According to r2SCAN+U+rVV10 shifted to the HSE06 gap, CsBe2MnCl8 (P-1, #2) has a principal refractive index at 589 nm (axis inclined 25° to c) of 1.60, a real part of the refractive index at 589 nm with the electric field 6° off the a axis of 1.60 and a refractive index n at 32° from [010] (λ = 589 nm) of 1.71.
At the r2SCAN shifted to the HSE06 gap with spin–orbit coupling level, ScPaGe2O8 (I-4m2, #119) shows a n_⊥c (λ = 589 nm) of 1.97 and a refractive index along the c axis at 589 nm of 2.04.
According to r2SCAN shifted to the HSE06 gap, Cu2CdGeTe2S2 (C2) has a principal refractive index at 589 nm (axis inclined 8° to c) of 3.40, a refractive index n along [010] at λ = 589 nm of 3.59 and a refractive index at 589 nm nearly parallel to a* of 4.02.
At the r2SCAN+rVV10 shifted to the HSE06 gap level, Li(NH3)At (P21, #4) shows a refractive index n along [010] at λ = 589 nm of 1.81, a refractive index n for 589 nm light polarised normal to (001) of 1.84 and a n_a(589 nm) of 1.87.
At the r2SCAN+rVV10 shifted to the HSE06 gap level, Sn3O2F2 (Pnma, #62) shows a n_a(589 nm) of 2.31, a refractive index n along [010] at λ = 589 nm of 2.10 and a refractive index along the c axis at 589 nm of 2.20.
According to r2SCAN shifted to the HSE06 gap, LiBeAs (P4/nmm, #129) has a n_⊥c (λ = 589 nm) of 3.21 and a refractive index along the c axis at 589 nm of 3.05.
At the r2SCAN+rVV10 shifted to the HSE06 gap level, CsTlSe (P4/nmm) shows a n_⊥c (λ = 589 nm) of 2.92 and a refractive index along the c axis at 589 nm of 2.99.
At the r2SCAN+rVV10 shifted to the HSE06 gap level, LiCeBiS4 (Imma) shows a n_a(589 nm) of 2.95, a refractive index n along [010] at λ = 589 nm of 3.09 and a refractive index along the c axis at 589 nm of 3.16.